Computed values

formula & space group & case & theory & remark & result \\
\hline
TaPtS3Se & - & sheet, +1% biaxial strain in its plane & PBEsol & - & mean distance to the nearest neighbour 2.421 Å; height between the outermost atoms 3.200 Å; shortest distance from Ta to its first shell of neighbours 2.330 Å; longest distance from Ta to its first shell of neighbours 3.011 Å \\
Ge1 O5 W1 & No. 107 & on the lattice of SnWO5 & PBE & - & mean distance to the nearest neighbour 1.910 Å; mean distance from the Ge site to its 5 nearest neighbours 1.949 Å \\
mercury zinc sulfide (HgZnS2) & No. 156 & +4.5% shear strain between [1-100] and [11-20] & PBEsol & - & mean distance to the nearest neighbour 2.392 Å; shortest distance from S to its first shell of neighbours 2.304 Å; longest distance from S to its first shell of neighbours 2.527 Å \\
Au1 Cl1 I1 Na1 & No. 25 & on the lattice of CuAuClI & PBE+D3(BJ) & doubtful & mean distance to the nearest neighbour 2.624 Å \\
Co3Ni3GeSi2 & Pm & on the lattice of Pd3Ni3GeSi2 & PBEsol & - & mean distance to the nearest neighbour 2.356 Å; mean distance from the Co site to its first shell of neighbours 2.636 Å \\
Sr3V2O7 & I4/mmm & on the lattice of Sr3Hf2O7 & PBE & - & mean distance to the nearest neighbour 2.169 Å; mean distance from the V site to its 6 nearest neighbours 2.020 Å \\
ZrCoH3 & Cmcm & +2.25% shear strain between [001] and [010] & PBE & - & mean distance to the nearest neighbour 1.746 Å; shortest distance from Co to its first shell of neighbours 1.607 Å; longest distance from Co to its first shell of neighbours 1.766 Å \\
tantalum carbide (TaC) & No. 186 & on the lattice of TaN & PBEsol & - & mean distance to the nearest neighbour 2.035 Å; mean distance from the C site to its 4 nearest neighbours 2.048 Å \\
Sb3B5N8 & Pmm2 & on the lattice of Al3B5N8 & rev-vdW-DF2 & - & mean distance to the nearest neighbour 1.485 Å; mean distance from the Sb site to its 3 nearest neighbours 1.899 Å \\
BiSbAs2O10 & P-1 & +2% biaxial strain in the (100) plane, other dimensions held & PBE & - & mean distance to the nearest neighbour 1.809 Å; shortest distance from Bi to its first shell of neighbours 2.102 Å; longest distance from Bi to its first shell of neighbours 2.208 Å \\
Pd-Pt compound PdPt3 & No. 123 & on the lattice of PdNi3 & PBEsol & - & mean distance to the nearest neighbour 2.508 Å; mean distance from the Pt site to its 12 nearest neighbours 2.541 Å \\
L12 Fe3Ga & Pm-3m & +1.5% biaxial strain in the (001) plane, other dimensions held & PBEsol & - & mean distance to the nearest neighbour 2.578 Å; shortest distance from Ga to its first shell of neighbours 2.578 Å; longest distance from Ga to its first shell of neighbours 2.597 Å \\
thallium oxide (Tl4O3) & No. 11 & on the lattice of In4O3 & PBE+D3(BJ) & - & mean distance to the nearest neighbour 2.326 Å; mean distance from the Tl site to its first shell of neighbours 2.355 Å \\
CdSMoO6 & - & sheet & r2SCAN & - & mean distance to the nearest neighbour 1.743 Å; height between the outermost atoms 7.718 Å; lattice constant a 5.198 Å; mean distance from the S site to its 4 nearest neighbours 1.808 Å \\
ZnSiSb2 & P3m1 & +3.6% uniaxial strain along [0001], other dimensions held & PBE & - & mean distance to the nearest neighbour 2.639 Å; shortest distance from Si to its first shell of neighbours 2.618 Å; longest distance from Si to its first shell of neighbours 2.737 Å \\
Be-Fe-Ni compound BeFeNi2 & No. 123 & +2.25% biaxial strain in the (001) plane, other dimensions held & PBE & - & mean distance to the nearest neighbour 2.353 Å; shortest distance from Fe to its first shell of neighbours 2.552 Å; longest distance from Fe to its first shell of neighbours 2.584 Å \\
dyscrasite (Ag3Sb) & No. 25 & +1.5% shear strain between [001] and [010] & r2SCAN & - & mean distance to the nearest neighbour 2.907 Å; shortest distance from Ag to its first shell of neighbours 2.883 Å; longest distance from Ag to its first shell of neighbours 3.242 Å \\
indium aluminum oxide (In3AlO6) & No. 146 & +1.5% shear strain between [11-20] and [0001] & PBE & - & mean distance to the nearest neighbour 2.014 Å; shortest distance from In to its first shell of neighbours 2.124 Å; longest distance from In to its first shell of neighbours 2.324 Å \\
scandium arsenide (ScAs) & No. 225 & on the lattice of ScP & PBEsol & - & mean distance to the nearest neighbour 2.627 Å; mean distance from the As site to its 6 nearest neighbours 2.627 Å \\
Ni5AuZn6 & Pmmm & +3% biaxial strain in the (100) plane, other dimensions held & PBEsol & - & mean distance to the nearest neighbour 2.552 Å; shortest distance from Zn to its first shell of neighbours 2.520 Å; longest distance from Zn to its first shell of neighbours 2.979 Å \\
aluminum bismuth oxide (AlBiO3) & No. 161 & on the lattice of ScBiO3 & PBEsol & - & mean distance to the nearest neighbour 1.960 Å; mean distance from the Al site to its 6 nearest neighbours 2.061 Å \\
tin hafnium oxide (SnHfO3) & No. 87 & on the lattice of GeHfO3 & PBEsol & - & mean distance to the nearest neighbour 1.985 Å; mean distance from the Sn site to its first shell of neighbours 2.105 Å \\
Se1 Te1 Zn2 & No. 156 & +3% shear strain between [11-20] and [1-100] & PBE & - & mean distance to the nearest neighbour 2.531 Å; shortest distance from Se to its first shell of neighbours 2.486 Å; longest distance from Se to its first shell of neighbours 2.564 Å \\
As3 Bi1 Ca3 P2 Zn6 & No. 157 & +1.6% uniaxial strain along [11-20], other dimensions held & PBE & - & mean distance to the nearest neighbour 2.612 Å; shortest distance from Zn to its first shell of neighbours 2.450 Å; longest distance from Zn to its first shell of neighbours 2.968 Å \\